Simulation summary

[ωB97M-V/SMD//B3LYP-D4] cluster-model (Si10, H-capped, (111)-like) corner SiF-Si bond under oxidation by H2O2 with NH3 in aqueous solution, nonconcerted oxidation, 3 additional explicit H₂O, 1 M preformed etchant complex (remark: this method missed its lab check; the change with temperature is unreliable): ΔG‡ at 80 °C (maximum rise in G from the reactants or any prior minimum) = 51.2 kJ/mol, log10 of the pseudo-first-order Eyring rate constant per bond in s⁻¹ at 80 °C and 1 mol/L preassociated etchant = 5.3
[ωB97M-V/SMD//B3LYP-D4] aqueous cleavage of the Si-N bond of Si(NHSiH3)F2-NHSiH3 (a cluster model of silicon nitride) by the HO2⁻ anion with its O-O bond intact, associative pathway, 3 additional explicit waters, etchant concentration 1 mol/L (remark: this method missed its lab check; the change with temperature is unreliable; ωB97M-V's Si-N barriers are far below those from measured etch rates): ΔG‡ at 80 °C (maximum rise in G from the reactants or any prior minimum) = 44.6 kJ/mol, log10(k_Eyring/s⁻¹) per bond at 80 °C with 1 mol/L etchant = 6.3
[ωB97M-V/SMD//B3LYP-D4] reaction of the HF2⁻ anion with Si(OSiH3)(OH)2–OSiH3 (model compound for SiO2) that cleaves the Si–O linkage in water, associative pathway, 6 additional explicit waters, etchant concentration 1 mol/L (remark: this method missed its lab check; the change with temperature is unreliable): ΔG‡ at 80 °C (maximum rise in G from the reactants or any prior minimum) = 55.7 kJ/mol, log10(k_Eyring/s⁻¹) per bond at 80 °C with 1 mol/L etchant = 4.6
[ωB97M-V/SMD//B3LYP-D4] HF2⁻ etching of the Si–As bond of SiF3–AsH2 in water, a cluster representation of arsenic-doped silicon, associative pathway, 3 additional explicit waters, etchant concentration 1 mol/L (remark: this method missed its lab check; the change with temperature is unreliable; rough, as its top isn't a saddle): ΔG‡ at 80 °C (maximum rise in G from the reactants or any prior minimum) = 41.4 kJ/mol, log10(k_Eyring/s⁻¹) per bond at 80 °C with 1 mol/L etchant = 6.7
[ωB97M-V/SMD//B3LYP-D4] aqueous-phase Si–Si bond scission by water (aided by NH3) in the SiH2(OH)-SiH3 cluster model of Si, associative pathway, 3 additional explicit waters, etchant concentration 1 mol/L (remark: this method missed its lab check; the change with temperature is unreliable): ΔG‡ at 80 °C (maximum rise in G from the reactants or any prior minimum) = 63.3 kJ/mol, log10(k_Eyring/s⁻¹) per bond at 80 °C with 1 mol/L etchant = 3.5
[ωB97M-V/SMD//B3LYP-D4] H2O2/HF oxidation of the Ge-Ge bond in GeH(GeH3)(OH)-GeH3, a cluster model of germanium, in water, nonconcerted oxidation, 3 additional explicit H₂O, 1 M preformed etchant complex (remark: this method missed its lab check; the change with temperature is unreliable; ωB97M-V's barriers for Ge and SiGe are far above those from measured etch rates): ΔG‡ at 80 °C (maximum rise in G from the reactants or any prior minimum) = 144.1 kJ/mol, log10 of the pseudo-first-order Eyring rate constant per bond in s⁻¹ at 80 °C and 1 mol/L preassociated etchant = -8.4
[ωB97M-V/SMD//B3LYP-D4] attack of H2O2 on the oxidized titanium nitride surface model Ti(OH)3-NHTi(OH)3 in water that cleaves Ti–N and leaves O–O intact, microsolvated by 3 extra waters, 1 mol/L etchant, metal binds the entering ligand first (remark: this method missed its lab check; the change with temperature is unreliable; the metal has fewer neighbors than in many solids, so may react far more easily than its film; the metal may hold too few waters; ωB97M-V's barriers on metals are below measured ones; forms with a further bridge, which can be much lower, were left out): ΔG‡ at 80 °C (maximum rise in G from the reactants or any prior minimum) = 31.3 kJ/mol, log10(k_Eyring/s⁻¹) per bond at 80 °C with 1 mol/L etchant = 8.2
[ωB97M-V/SMD//B3LYP-D4] aqueous cleavage of the Si-H bond of Si-H on the dimer of a nine-atom cage cut from Si(100) and capped with H (a cluster model of silicon) by HF with H3O⁺, 1 M pre-complexed etchant, +3 explicit H2O, direct reaction, no adduct formed (remark: this method missed its lab check; the change with temperature is unreliable): ΔG‡ at 80 °C (maximum rise in G from the reactants or any prior minimum) = 147.7 kJ/mol, log10 of the pseudo-first-order Eyring rate constant per bond in s⁻¹ at 80 °C and 1 mol/L preassociated etchant = -9.0
[ωB97M-V/SMD//B3LYP-D4] aqueous germanium–hydrogen bond oxidation in the GeH(SiH3)2–H cluster model of SiGe with HO2⁻ as the oxidizing agent, 3 extra explicit waters, c(etchant) = 1 mol/L, oxidation in one step (remark: this method missed its lab check; the change with temperature is unreliable; probably too high, as this functional overestimates saddles with a long O-O bond; ωB97M-V's barriers for Ge and SiGe are far above those from measured etch rates): ΔG‡ at 80 °C (maximum rise in G from the reactants or any prior minimum) = 140.4 kJ/mol, log10(k_Eyring/s⁻¹) per bond at 80 °C with 1 mol/L etchant = -7.9
[ωB97M-V/SMD//B3LYP-D4] the aqueous cleavage of the Si-N bond of Si(CH3)(NH2)2-NHSiH3 (a cluster model of SiCN) by F⁻ with NH4⁺, 3 further explicit waters, etchant at 1 mol/L, its parts already together, associative path (remark: this method missed its lab check; the change with temperature is unreliable; probably overstates the barrier, as another protonated group would leave first; ωB97M-V's Si-N barriers are far below those from measured etch rates): ΔG‡ at 80 °C (maximum rise in G from the reactants or any prior minimum) = 67.3 kJ/mol, log10 of the pseudo-first-order Eyring rate constant per bond in s⁻¹ at 80 °C and 1 mol/L preassociated etchant = 2.9
[ωB97M-V/SMD//B3LYP-D4] aqueous Zn–S oxidation reaction between Br2 and the Zn(OH)(H2O)2–SH molecular cluster model of ZnS, 3 additional explicit water molecules, 1 M etchant, stepwise oxidation (remark: this method missed its lab check; the change with temperature is unreliable; the metal has fewer neighbors than in many solids, so may react far more easily than its film; the metal may hold too few waters; ωB97M-V's barriers on metals are below measured ones): ΔG‡ at 80 °C (maximum rise in G from the reactants or any prior minimum) = 51.2 kJ/mol, log10(k_Eyring/s⁻¹) per bond at 80 °C with 1 mol/L etchant = 5.3
[ωB97M-V/SMD//B3LYP-D4] aqueous oxidation of the Si-Si bond of SiH(OSiH3)(SiH3)-SiH3 (a cluster model of silicon's native oxide) by ClO⁻, 3 extra explicit waters, c(etchant) = 1 mol/L, oxidation in one step (remark: this method missed its lab check; the change with temperature is unreliable; only the oxidant's O transfer was searched, and its Cl transfer may be much faster): ΔG‡ at 80 °C (maximum rise in G from the reactants or any prior minimum) = 54.2 kJ/mol, log10(k_Eyring/s⁻¹) per bond at 80 °C with 1 mol/L etchant = 4.8